Compound, Method, Remark, d(Si–Si) of the cleaved bond in the product [Å], MBO of the cleaved Si–Si bond in the product, Interatomic distance R(Mo-Si) of the newly created bond in the product [Å], Mayer bond order of the new Mo-Si bond in the product, Partial charge on the product's molybdenum atom (Hirshfeld scheme) [e]
the gas-phase oxidative addition MoI4 + Si2H6 → Mo(SiH3)2I4, ωB97X-D3(BJ), "a species has a lower, rearranged form", 2.92, 0.10, 2.56, 0.80, 0.32